First-principles data

When C on Se's site in free-standing monolayer 2H-MoSe2 is calculated with HSE06 hybrid DFT (remark: a lower bound, as the guest's own compounds aren't counted; not checked against measurements), the E_f(q=0) under Mo-rich conditions with graphite as the C reference is 2.30 eV and the E_f(q=0) under Se-rich conditions with graphite as the C reference is 3.45 eV.
We ran r²SCAN+rVV10 on W on Pt's site in free-standing monolayer 1T-PtSe2 (remark: not checked against measurements) and found that its formation energy when neutral (from bcc W and fcc Pt) is 1.29 eV.
When N on Se's site beside a vacancy of Se in the same plane in free-standing monolayer 2H-WSe2 is calculated with r²SCAN+rVV10 (remark: a lower bound, as the guest's own compounds aren't counted; not checked against measurements), the neutral defect formation energy (W-rich, N from N2 gas) is 2.38 eV and the neutral defect formation energy (Se-rich, N from N2 gas) is 4.00 eV.
When Co on S's site in free-standing monolayer 2H-MoS2 is calculated with rev-vdW-DF2 (remark: a lower bound, as the guest's own compounds aren't counted; not checked against measurements), the E^f[D^0] at the Mo-rich limit, with hcp Co as the Co reservoir is 2.78 eV and the E^f[D^0] at the S-rich limit, with hcp Co as the Co reservoir is 4.11 eV.
We ran r²SCAN+rVV10 on interstitial boron within the layer of free-standing single-layer 2H-MoTe2 (remark: not checked against measurements) and found that its E_f (q = 0) vs. α-B is 1.43 eV.
We ran r²SCAN+rVV10 on free-standing 2H-WS2 monolayer with an adsorbed Cu atom (remark: not checked against measurements) and found that its zero-charge defect formation energy, bulk fcc copper reservoir is 2.68 eV.
We ran rev-vdW-DF2 on Ge_In in free-standing monolayer InSe (remark: not checked against measurements) and found that its formation energy when neutral (from diamond-structure Ge and solid In) is 1.27 eV.
When Al_BV_N centre in freestanding single-layer hexagonal BN is calculated with HSE06 hybrid DFT (remark: not checked against measurements), the formation energy when neutral (from fcc Al, α-B and N2 gas) is 7.58 eV.
We ran rev-vdW-DF2 on an adatom of Hf on free-standing monolayer 1T-SnS2 (remark: depends on the cell's size; a carrier spreads over the cell; the same atoms are lower as another defect; not checked against measurements) and found that its neutral defect formation energy (hcp hafnium reference) is -0.70 eV.
We ran HSE06 hybrid DFT on free-standing 1T-SnSe2 ML with O2 in place of one Se atom (remark: a lower bound, as the guest's own compounds aren't counted; not checked against measurements) and found that its neutral defect formation energy (Sn-rich, O from O2 gas) is -2.46 eV and its neutral defect formation energy (Se-rich, O from O2 gas) is -1.85 eV.
We ran r²SCAN+rVV10 on P on Se's site in free-standing monolayer SnSe (puckered) (remark: depends on the cell's size; not checked against measurements) and found that its formation energy when neutral (from black P and solid Se) is 1.68 eV.